Within DD-PBE0 on HSE06 geometries, the (P_Si–Va_C) defect complex in 3C-silicon carbide [No. 216] (3C polytype, charge 0, spin 1/2, about Cs symmetry, nucleus: Si with 4 C at 1.87 to 1.89 Å, 3.03 Å from the atom with the most spin) is found to have a Voronoi spin population of the atom of 0.021 electrons.
the gas-phase dissociative electron attachment e⁻ + As(NEt2)2(OH) → As(NEt2)(OH)⁻ + NEt2 was studied in PBE0-D3(BJ)//ωB97X-D3(BJ) (remark: not checked against measurements), where its 0 K thermochemical threshold energy equals 1.57 eV.